{"formula": "amorphous HfO2 with 6.7×10¹⁴ OH/cm²", "case": "tetraisopropoxohafnium adsorbed on a full inhibitor layer of aniline (bound by aniline + OH* → C6H6N* + H2O; 4.2 per nm²), less one molecule per cell,, 1.19 nm² periodic slab model", "xc": "r²SCAN+rVV10", "remark": "not checked against measurements; crowded by its periodic images; one patch of a glass that a learned potential made", "molecular adsorption energy (negative if bound) [eV]": -1.09}
{"formula": "bare TiN(100)", "case": "ZrCl4 adsorbed on a full inhibitor layer of aniline (bound by aniline → C6H6N* + ½ H2; 4.5 per nm²), less one molecule per cell,, 1.78 nm² cell", "xc": "optB88-vdW//r²SCAN+rVV10", "remark": "not checked against measurements; its electronic state is in doubt", "molecular adsorption energy (negative if bound) [eV]": -1.45}
{"formula": "amorphous SiO2 with 4.1×10¹⁴ OH/cm²", "case": "trihydrido(trimethylamine)aluminium adsorbed, 1.45 nm² periodic slab model", "xc": "r²SCAN+rVV10", "remark": "not checked against measurements; one patch of a glass that a learned potential made; the slab has a lower form", "molecular adsorption energy (negative if bound) [eV]": -1.17}
{"formula": "bare W(110)", "case": "triisobutylaluminium adsorbed on a full inhibitor layer of aniline (bound by aniline → C6H6N* + ½ H2; 2.7 per nm²), 1.48 nm² cell", "xc": "r²SCAN+rVV10", "remark": "not checked against measurements", "molecular adsorption energy (negative if bound) [eV]": -1.46}